the La2Sc2BiSb (100) surface (I4mm, No. 107) (9.0 Å film) was studied in DFT (PBEsol), where its workfunction equals 3.30 eV.
The (101) surface of MoSi2-type Au2Al (I4/mmm) (6.2 Å film) was studied in r2SCAN meta-GGA, where its workfunction equals 4.60 eV.
the NiAs-type titanium monoselenide (11-20) surface (P6_3/mmc, No. 194) (10.1 Å film) was studied in DFT (PBEsol), where its workfunction equals 3.84 eV.
A sheet of W2N3 was studied in DFT (PBEsol), where its workfunction equals 7.01 eV.
the Ru2Co3 (100) surface (C2/m, No. 12) (3.6 Å film) was studied in DFT-LDA, where its workfunction equals 5.07 eV.
The (110) surface of YScAuAg (P4mm) (7.3 Å film) was studied in HSE06 hybrid DFT, where its workfunction equals 3.30 eV.
the La2NiGa6 (311) surface (Fm-3m, No. 225) (10.6 Å film) was studied in DFT (PBEsol), where its workfunction equals 3.63 eV.
Within r2SCAN meta-GGA, the Cs2IrCl4Br2 (100) surface (I4/mmm, No. 139) (11.1 Å film) is found to have a workfunction of 6.25 eV.
Within optB88-vdW, the Sc2HfIr2 (11-20) surface (P-3m1, No. 164) (6.7 Å film) is found to have a workfunction of 4.02 eV.
Within r2SCAN meta-GGA, the Mg2Ga (0001) surface (P6_3/mmc, No. 194) (7.2 Å film) is found to have a workfunction of 3.96 eV.
A two-dimensional (2D) nanosheet of Hf3Se2 was studied in r2SCAN+rVV10, where its workfunction equals 3.95 eV.
the Ti5AlPb2 (101) surface (I4/mcm, No. 140) (4.6 Å film) was studied in DFT (PBEsol), where its workfunction equals 4.05 eV.
Within SOGGA, the YPt2In (010) surface (P2_1/m, No. 11) (4.4 Å film) is found to have a workfunction of 3.82 eV.
the Ca2Ag (101) surface (I4/mcm, No. 140) (12.2 Å film) was studied in DFT-LDA, where its workfunction equals 2.07 eV.
An As atom occupying a Se lattice site (AsSe) in a sheet of GeSSe (12.5% As) was studied in MS-PBEl (remark: doubtful), where its workfunction equals 3.90 eV.
Within HSE06 hybrid DFT, the HfAs (001) surface (Cmcm, No. 63) (10.9 Å film) is found to have a workfunction of 2.98 eV.